Simulation summary

## Si(TeO<sub>3</sub>)<sub>2</sub> (space group P2<sub>1</sub>/c)
DFT (PBE) results
mass density: 4.79 g/cm³
E<sub>coh</sub> per atom: 4.65 eV atom⁻¹

## Sr2YS3 (space group Immm)
r²SCAN+rVV10 results
net spin moment: 0.00 μB per atom

## SrZnBiH (space group P3m1)
hybrid DFT (HSE06) results
computed smallest direct gap: 1.07 eV
mass density: 6.65 g/cm³
energy relative to competing phases: -68 meV atom⁻¹

## RbFeO(SO4) (space group P21)
hybrid DFT (HSE06) results
largest local moment: 3.69 Bohr magnetons
volume magnetization μ<sub>0M</sub>: 0.00 T
min(E<sub>non</sub>-FM) − E<sub>FM</sub>: -258 meV per magnetic atom

## BeB<sub>5</sub>Se (space group C2/m)
r²SCAN+rVV10 results
mass density: 3.47 g/cm³
energy relative to competing phases: 259 meV atom⁻¹
E<sub>coh</sub> per atom: 5.45 eV atom⁻¹
D(E<sub>F</sub>): 0.04 per eV per atom

## Hg3Ti5O12 (space group P2)
DFT (PBE) results
volume per atom: 53.3 Å³ per atom

## Cs<sub>2</sub>Ga<sub>2</sub>U<sub>3</sub>O<sub>13</sub> (space group R-3m)
r²SCAN+U results
volume per atom: 17.9 Å³ per atom

## Pt2Si (space group I4/mmm)
DFT (PBE) results
formation energy: -0.72 eV atom⁻¹
experimental value: formation enthalpy = -213.4 kJ/mol

## BaCu<sub>2</sub>O<sub>3</sub> (space group I4<sub>1</sub>/amd)
r²SCAN+rVV10 results
mass density: 5.85 g/cm³
energy relative to competing phases: -2 meV atom⁻¹
E<sub>coh</sub> per atom: 4.72 eV atom⁻¹

## HSi3O5F (space group Pm)
DFT (PBE) results
net spin moment: 0.00 μB per atom

## TiCu<sub>2</sub> (space group I4/mmm)
DFT (PBEsol) results
remark: the magnetic order is undecided
largest local moment: 0.23 Bohr magnetons
volume magnetization μ<sub>0M</sub>: 0.00 T
abs((N_↑ − N_↓)/(N_↑ + N_↓)) at E<sub>F</sub>: 0.0 %
min(E<sub>non</sub>-FM) − E<sub>FM</sub>: -2 meV per magnetic atom

## Ni9H (space group P-3m1)
DFT (r2SCAN) results
remark: the magnetic order is undecided
largest local moment: 0.83 Bohr magnetons
volume magnetization μ<sub>0M</sub>: 0.73 T
abs((N_↑ − N_↓)/(N_↑ + N_↓)) at E<sub>F</sub>: 76 %
min(E<sub>non</sub>-FM) − E<sub>FM</sub>: 0.0 meV per magnetic atom

## La<sub>2</sub>MgCu<sub>2</sub> (space group P4/mbm)
DFT (PBE) results
bulk modulus K: 50 GPa

## Sb<sub>2</sub>SeS<sub>2</sub> (space group C2)
r²SCAN+rVV10 results
formation energy: -0.28 eV atom⁻¹

## Mn<sub>2</sub>O(CO<sub>3</sub>) (space group Cc)
r²SCAN+U results
net spin moment: 0.00 μB per atom

## SrAlGeCl (space group P3m1)
hybrid DFT (HSE06) results
computed electronic band gap: 1.37 eV

## Fr<sub>2</sub>TeAt<sub>6</sub> (space group P6<sub>3</sub>mc)
hybrid DFT (HSE06) results
computed smallest direct gap: 1.59 eV

## cesium metaphosphate (space group P2<sub>1</sub>2<sub>1</sub>2<sub>1</sub>)
DFT (r2SCAN) results
electronic part of the relative permittivity at the r²SCAN level: 2.47

## potassium hexaiodorhenate(IV) (space group P2<sub>1</sub>/c)
r²SCAN+rVV10 results
largest local moment: 2.12 Bohr magnetons
volume magnetization μ<sub>0M</sub>: 0.00 T
min(E<sub>non</sub>-FM) − E<sub>FM</sub>: -14 meV per magnetic atom

## rhombohedral lanthanum oxyfluoride (space group R-3m)
r²SCAN+rVV10 results
mass density: 6.10 g/cm³
energy relative to competing phases: -54 meV atom⁻¹
E<sub>coh</sub> per atom: 6.86 eV atom⁻¹
experimental value: LaOF (CaF2 type, Fm-3m): density = 6 g/cm³ (X-ray density from lattice constants, X-ray diffraction)

## BaPtF6 (space group R-3)
DD-r²SCANH with spin-orbit coupling results
computed electronic band gap: 7.15 eV

## trigonal potassium hexahydridosilicate
DFT (PBE) results
computed electronic band gap: 1.68 eV

## CaSm3H6 (space group R-3m)
DFT (PBE) results
volume per atom: 15.7 Å³ per atom

## RbSc(CO3)2 (space group R-3)
DFT (r2SCAN) results
volume per atom: 13.6 Å³ per atom